First-principles data

| crystal | space group | system | functional | result |
|---|---|---|---|---|
| monoclinic Nb2Sn3Te10 | C2/m | - | rVV10 | average DOS within approximately ±0.4 eV of the Fermi level 0.601 states/eV per atom |
| trigonal VWS3Se | P3m1 | at 2 GPa | rVV10 | calculated energy band gap 0.0 eV |